{"formula": "F interstitial in amorphous Ga-Zn-O (Ga:Zn = 1:1)", "xc": "HSE", "remark": "a learned potential made the glass; not checked against measurements; a lower hop is often missed; one hop doesn't show how mobile it is", "standard deviation over sites of the lowest single-hop barrier (charge -1, F moves to another place) [eV]": 0.47}
{"formula": "H interstitial in amorphous Ga-Sn-O (Ga:Sn = 1:1)", "xc": "HSE06 (relaxed in HSE06)", "remark": "a learned potential made the glass; not checked against measurements", "standard deviation over sites of the lowest single-hop barrier (charge +1, the proton moves to another O) [eV]": 0.26}